- Ag15 Al1 Cd8 Ge7 Mg1 Se32 (space group P1, no. 1), (001) facet: DFT (r2SCAN) surface formation energy 0.27 J/m^2
- Mo7 O48 P1 Si16 (space group P1, no. 1): r2SCAN+U formation energy -2.66 eV atom⁻¹
- Ga6SnO10F2 (space group C2/m), (001) surface: band alignment in G0W0 (on r2SCAN's bands) IP (G0W0) 11.71 eV, one-shot GW electron affinity at the most stable facet 7.08 eV
- B2SO6 (space group P21/c): hybrid DFT (HSE06) calculated smallest direct band-gap energy Eg,dir 8.52 eV
- Ba3NiO4 (space group R-3c): DFT (r2SCAN) formation energy -2.37 eV atom⁻¹
- beta-KrF2: r2SCAN+rVV10 formation energy -0.14 eV atom⁻¹ [lab value: KrF2 (solid): formation enthalpy 15.5 kJ/mol (298 K)]
- Ca2 Ni13 Sr2 (space group R-3m, no. 166): DFT (r2SCAN) surface energy weighted by Wulff facet area fractions 0.37 J/m^2, surface area fraction of the dominant form on the equilibrium crystal shape 81 %, Wulff shape elongation 1
- MgSe2 (space group Pnnm), (101) surface: DFT (r2SCAN) surface formation energy 0.34 J/m^2